With DFT (r2SCAN), we obtain for InAlAsSb (R3m) a calculated E_g of 0.41 eV.